DFT results

crystal; space group; system; functional; remark; CBM depth below vacuum [eV]
ScCsS2(11-20); R3m; 9.6-Å-thick slab; MGGAC; -; 1.67
SnCdK2S4(001); I-42m; 6.7-Å-thick slab; DFT-HSE06; -; 5.21
Cu2GeSeTe2(100); Imm2; 6.4-Å-thick slab; DFT-HSE06; doubtful; 4.92
Bi2Sb2S3Se3; -; substitutional phosphorus on the antimony site (6-fold site) in a sheet, substituted fraction x = 1/12; DFT (LDA); doubtful; 4.69
Pb5SSe3Te; I4mm; (100) surface, 4.3 Å film; DFT-PBEsol; -; 3.38
KGeNO(100); Pca21; 8.6-Å-thick slab; GAM; -; 2.24
Ba3Na3AsSb2; -; (10-10)-oriented film, ~7 Å thick, indexed on the ordered crystal's axes; DFT-r2SCAN; -; 2.30
CaO3; -; (010)-oriented film, ~9 Å thick; DFT-HSE06; -; 1.44